According to DFT-r2SCAN, the Mössbauer hyperfine parameters of 189Os in Li₄InOsO₆ (No. 5) has a quadrupole coupling (Os) of -1.52 mm/s, a field gradient Vzz (Os) of -2.14 ×10²¹ V/m² and a field gradient's asymmetry (Os) of 0.35.
At the r²SCAN + SOC level, GdScCCl₂ (No. 156) shows a magnetic anisotropy constant of -0.52 MJ/m³ and a magnetic anisotropy energy of -0.33 meV per magnetic atom.
According to DFT-r2SCAN, InAl7N8 (Cm) has a powder d of 0.97 pm/V, a largest d with pump and harmonic polarised alike of 2.18 pm/V and a Miller ratio of 0.022 pm/V.
According to DFT-r2SCAN, CaMg3Au4 (P4/mmm) has a field gradient Vzz (Au) of 4.87 ×10²¹ V/m² and a field gradient's asymmetry (Au) of 0.21.
According to r²SCAN+rVV10 with HSE06 band edges, Fm-3m Au(111) on Pnma Cd2GeAs4(001) (remark: this method failed a lab check: a barrier's change between two metals on one substrate) has an electron barrier of 0.62 eV and a hole barrier of 0.12 eV.
At the DFT-r2SCAN level, Nb₂Mn₃Ru (No. 5) shows a volume of 15 Å³/atom.
At the r²SCAN+rVV10 level, the Mössbauer hyperfine parameters of 197Au in CsCeAuTe₃ (No. 63) shows a quadrupole splitting (Au) of -0.55 mm/s, a field gradient Vzz (Au) of -5.21 ×10²¹ V/m² and a field gradient's asymmetry (Au) of 0.14.
According to DFT-r2SCAN, Hf4PdAu (P4/mmm) has a field gradient Vzz (Au) of -22.2 ×10²¹ V/m² and a field gradient's asymmetry (Au) of 0.00.
According to DFT-r2SCAN, CoPt (Cmcm) has a field gradient's asymmetry (Co) of 0.88, a field gradient Vzz (Pt) of -8.18 ×10²¹ V/m² and a field gradient's asymmetry (Pt) of 0.06.
According to r²SCAN with HSE06 band edges, vanadium-site Mo (Mo_V) in brannerite-type cadmium metavanadate (No. 12) (remark: further charges may be stable) has a transition level below conduction band (+1/0) of 0.69 eV.
According to DFT-r2SCAN, Al2SiO4F2 (Pnma) has a hole polaron mass of 14 m_e.
According to r²SCAN0, L21 Ni₂VGa has a formation energy of -0.5 eV/atom.
According to r²SCAN+rVV10 with HSE06 band edges, the palladium silicide (101̄0)/triclinic HZO (101) [baddeleyite (-101)] interface (remark: this method failed a lab check: a barrier's change between two metals on one substrate) has an electron barrier of 1.72 eV and a hole barrier of 3.65 eV.
At the DFT-r2SCAN level, Ca₄IrGa (No. 15) shows a field gradient Vzz (Ir) of -37.9 ×10²¹ V/m², a field gradient's asymmetry (Ir) of 0.00, a quadrupole coupling size (Ir) of 748 MHz and a highest NQR line (Ir) of 374 MHz.
At the DFT-HSE06 level, an interstitial H atom (Hᵢ) in Ga₄GeSb₂Te (No. 121) shows a transition level above valence band (+1/-1) of 0.52 eV and a transition level below conduction band (+1/-1) of 0.39 eV.
At the DFT-r2SCAN level, Co₂Ni₂Ir (No. 12) shows a field gradient Vzz (Ir) of -2.94 ×10²¹ V/m², a field gradient's asymmetry (Ir) of 0.57, a quadrupole coupling size (Ir) of 57.9 MHz and a highest NQR line (Ir) of 30.5 MHz.